Simulation summary

Li2VSiO5 (space group C2/m) was studied in r2SCAN+U, where its formation energy equals -2.66 eV/atom.
Ca4La3Au3 (space group P63mc) was studied in DFT-r2SCAN, where its formation energy equals -0.54 eV/atom.
Within r2SCAN+rVV10, copper iron iodide (CuFeI4) (space group I-4) is found to have a formation energy of -0.30 eV/atom.
NaOCN (space group I-4) was studied in DFT-PBE, where its formation energy equals -0.91 eV/atom.
Within r2SCAN+U+rVV10, sodium iron chloride (NaFeCl4) (space group P21/c) is found to have a formation energy of -1.36 eV/atom.
Within r2SCAN+rVV10, cadmium iron telluride (CdFeTe2) (space group Pmc21) is found to have a formation energy of -0.19 eV/atom.
intermetallic NaBaBi (space group P-62m) was studied in r2SCAN+rVV10, where its formation energy equals -0.97 eV/atom.
vanadium fluoride (VF3) (space group P6/mmm) was studied in DFT-r2SCAN, where its formation energy equals -3.26 eV/atom. In the lab, VF3 (R-3c) shows a formation enthalpy of -1297 kJ/mol (298.15 K).
Within DFT-r2SCAN, zirconium indium hydride (Zr2InH) (space group I4/mcm) is found to have a formation energy of -0.49 eV/atom.
Within DFT-r2SCAN, Sr3CaB8O16 (space group P-1) is found to have a formation energy of -2.91 eV/atom.
calcite CaCO3 (space group R-3c) was studied in DFT-r2SCAN, where its formation energy equals -2.43 eV/atom. As measured, it has a formation enthalpy of -1206.9 kJ/mol (298 K).
Within DFT-r2SCAN, lutetium silver niobium oxide (Lu2AgNbO6) (space group Pnnm) is found to have a formation energy of -2.98 eV/atom.
Within DFT-r2SCAN, CeAuNS (space group P4/nmm) (no spin) is found to have a formation energy of -1.09 eV/atom.
thallium copper fluoride (TlCuF5) (space group C2/c) was studied in r2SCAN+rVV10, where its formation energy equals -1.92 eV/atom.
Within DFT-r2SCAN, beryllium aluminum sulfide (BeAl2S4) (space group P-42m) is found to have a formation energy of -1.23 eV/atom.
intermetallic LaCoZn2 (space group Cmcm) was studied in DFT-PBE, where its formation energy equals -0.26 eV/atom.